First-principles data

* amorphous Al2O3 surface bearing 7.2 OH groups per nm², MoO2Cl2 adsorbed on a full inhibitor layer of tris(dimethylamino)(methyl)silane (bound by SiMe(NMe2)3 + H* → SiC5H15N2* + C2H7N; 1.8 per nm²), less one molecule per cell,, 1.11 nm² cell, gas at 10 Pa: transition-state theory on r²SCAN+rVV10 (remark: not checked against measurements; one patch of a glass that a learned potential made; the slab has a lower form; with estimated vibrations) log10(equilibrium coverage) of the molecularly adsorbed species at 400 °C, as a fraction of sites and with reactions neglected -2.5
* amorphous SiO2 surface bearing 4.1 OH groups per nm², bis(cyclopentadienyl)ruthenium adsorbed on a full inhibitor layer of butylphosphonic acid (bound by BuPO3H2 + OH* → PC4H10O3* + H2O; 3.4 per nm²), less one molecule per cell,, 1.45 nm² cell, gas at 10 Pa: transition-state theory on HSE06-D3(BJ)//r²SCAN+rVV10 (remark: not checked against measurements; one patch of a glass that a learned potential made; the slab has a lower form; with estimated vibrations) log10(equilibrium coverage) of the molecularly adsorbed species at 250 °C, as a fraction of sites and with reactions neglected -3.8
* adsorbate-free amorphous HfO2, tetrakis(dimethylamido)hafnium adsorbed, 1.19 nm² cell, gas at 10 Pa: transition-state theory on r²SCAN+rVV10 (remark: one patch of a glass that a learned potential made; the adsorbed molecule has a nearly broken bond) log10(equilibrium coverage) of the molecularly adsorbed species at 250 °C, as a fraction of sites and with reactions neglected 0.0
* pristine (100) surface of TiN, Mo(C6H6)2 adsorbed on a full inhibitor layer of aniline (bound by aniline → C6H6N* + ½ H2; 4.5 per nm²), 1.78 nm² cell, gas at 10 Pa: transition-state theory on rev-vdW-DF2//r²SCAN+rVV10 (remark: not checked against measurements; a structure isn't fully relaxed; with estimated vibrations) log10(equilibrium coverage) of the molecularly adsorbed species at 250 °C, as a fraction of sites and with reactions neglected -8.1
* bare W(110) surface, (cyclopentadienyl)tris(dimethylamido)hafnium adsorbed on a full inhibitor layer of trimethoxy(phenyl)silane (bound by SiPh(OMe)3 → SiC9H13O3* + ½ H2; 1.3 per nm²), less one molecule per cell,, 1.48 nm² cell, gas at 10 Pa: transition-state theory on rev-vdW-DF2//r²SCAN+rVV10 (remark: not checked against measurements; with estimated vibrations) log10(equilibrium coverage) of the molecularly adsorbed species at 250 °C, as a fraction of sites and with reactions neglected -5.6
* amorphous Si3N4 with surface densities of 4.3 NH2 and 4.3 NH per nm², Si3H8 adsorbed, 1.16 nm² cell, gas at 10 Pa: transition-state theory on rev-vdW-DF2//r²SCAN+rVV10 (remark: not checked against measurements; one patch of a glass that a learned potential made; the slab has a lower form) log10(equilibrium coverage) of the molecularly adsorbed species at 250 °C, as a fraction of sites and with reactions neglected -8.7
* bare Ru(0001) surface, HfCl4 adsorbed on a full inhibitor layer of 1-hexyne (bound by BuCCH → C6H9* + ½ H2; 6.3 per nm²), 1.57 nm² cell, gas at 10 Pa: transition-state theory on r²SCAN+rVV10 (remark: not checked against measurements; with estimated vibrations) log10(equilibrium coverage) of the molecularly adsorbed species at 250 °C, as a fraction of sites and with reactions neglected -10.2
* Cu2O(100) with 5.6 bridging OH per nm² (a model of copper's native oxide), bis(ethylcyclopentadienyl)ruthenium adsorbed on a full inhibitor layer of butanethiol (bound by BuSH + OH* → C4H9S* + H2O; 5.6 per nm²), 1.43 nm² cell, gas at 10 Pa: transition-state theory on rev-vdW-DF2//r²SCAN+rVV10 (remark: not checked against measurements; crowded by its periodic images; with estimated vibrations) log10(equilibrium coverage) of the molecularly adsorbed species at 250 °C, as a fraction of sites and with reactions neglected -10.6
* bare Mo(110) surface, HfCl4 adsorbed on a full inhibitor layer of acetic acid (bound by AcOH → C2H3O* + O* + ½ H2; 3.9 per nm²), less one molecule per cell,, 1.54 nm² cell, gas at 10 Pa: transition-state theory on rev-vdW-DF2//r²SCAN+rVV10 (remark: not checked against measurements; with estimated vibrations) log10(equilibrium coverage) of the molecularly adsorbed species at 250 °C, as a fraction of sites and with reactions neglected 0.0
* amorphous TiO2 surface bearing 4.1 OH groups per nm², MoCl5 adsorbed on a full inhibitor layer of 3-hexyne (bound by hexyne + H* → C6H11*; 2.7 per nm²), less one molecule per cell,, 1.46 nm² cell, gas at 10 Pa: transition-state theory on r²SCAN+rVV10 (remark: not checked against measurements; one patch of a glass that a learned potential made; with estimated vibrations) log10(equilibrium coverage) of the molecularly adsorbed species at 400 °C, as a fraction of sites and with reactions neglected -2.2
* bare Cu(111) surface, H2 adsorbed on a full inhibitor layer of butylphosphonic acid (bound by BuPO3H2 → PC4H10O3* + ½ H2; 5.4 per nm²), 1.48 nm² cell, gas at 10 Pa: transition-state theory on rev-vdW-DF2//r²SCAN+rVV10 (remark: r2SCAN+rVV10 missed its lab check on layers' densities and losses; includes a rearrangement of the surface) log10(equilibrium coverage) of the molecularly adsorbed species at 250 °C, as a fraction of sites and with reactions neglected -6.6
* amorphous Ta2O5 surface bearing 4.7 OH groups per nm², tetrakis(dimethylamido)hafnium adsorbed on a full inhibitor layer of butylphosphonic acid (bound by BuPO3H2 + OH* → PC4H10O3* + H2O; 4.7 per nm²), less one molecule per cell,, 1.27 nm² cell, gas at 10 Pa: transition-state theory on rev-vdW-DF2//r²SCAN+rVV10 (remark: not checked against measurements; one patch of a glass that a learned potential made; the reference layer relaxed to a lower form; the slab has a lower form; with estimated vibrations) log10(equilibrium coverage) of the molecularly adsorbed species at 250 °C, as a fraction of sites and with reactions neglected -9.2